[r2SCAN on HSE06 geometries] sapphire (Al2O3), Al-site Y complexed with Al-site Mg, charge +2, spin 3/2, about C1 symmetry, nucleus: Mg with 5 O at 1.89 to 2.41 Å, part of the defect, 2.52 Å from the atom with the most spin (remark: the isotropic part lacks core polarization): ²⁵Mg Fermi contact term a_iso = 1.23 MHz, ²⁵Mg axial hyperfine parameter b (A∥ = a + 2b) = -0.05 MHz
[HSE06] cubic MgO (#225), Mg-site Sn, charge +1, spin 1/2, about Oh symmetry, nucleus: Mg with 6 O at 2.09 to 2.11 Å, 5.96 Å from the atom with the most spin, mean of 12 alike (remark: this charge is never the stable one; the isotropic part lacks core polarization): ²⁵Mg Fermi contact term a_iso = -0.59 MHz, ²⁵Mg axial hyperfine parameter b (A∥ = a + 2b) = -0.02 MHz
[HSE06] wurtzite GaN, Ga-site Mg complexed with Ga-site Fe, charge -1, spin 5/2, about Cs symmetry, nucleus: Mg with 4 N at 2.03 to 2.05 Å, part of the defect, 3.16 Å from the atom with the most spin (remark: the isotropic part lacks core polarization): ²⁵Mg Fermi contact term a_iso = -0.34 MHz, ²⁵Mg axial hyperfine parameter b (A∥ = a + 2b) = -0.16 MHz
[r2SCAN on HSE06 geometries] 4H-SiC, Si-site P complexed with Si-site Mg, 4H polytype, charge 0, spin 1/2, on the quasi-cubic site of Si and the quasi-cubic site of Si, about C1 symmetry, nucleus: Mg with 4 C at 2.06 to 2.19 Å, part of the defect, 2.19 Å from the atom with the most spin (remark: the isotropic part lacks core polarization): ²⁵Mg Fermi contact term a_iso = 3.92 MHz, ²⁵Mg axial hyperfine parameter b (A∥ = a + 2b) = -3.03 MHz
[PBEsol on HSE06 geometries] zincite (ZnO), Zn-site Mg complexed with Zn-site Ag, charge +1, spin 1, about C1 symmetry, nucleus: Mg with 4 O at 1.93 to 1.96 Å, part of the defect, 3.35 Å from the atom with the most spin (remark: the isotropic part lacks core polarization): ²⁵Mg Fermi contact term a_iso = 0.33 MHz, ²⁵Mg axial hyperfine parameter b (A∥ = a + 2b) = -0.07 MHz
[PBEsol on HSE06 geometries] diamond (C), Mg at a substitutional site complexed with Ge at a substitutional site, charge -1, spin 1/2, about Cs symmetry, nucleus: Mg with 9 C at 1.81 to 2.22 Å and 1 Ge at 2.25 Å, part of the defect, 1.81 Å from the atom with the most spin (remark: the isotropic part lacks core polarization): ²⁵Mg Fermi contact term a_iso = 2.23 MHz, ²⁵Mg axial hyperfine parameter b (A∥ = a + 2b) = -1.68 MHz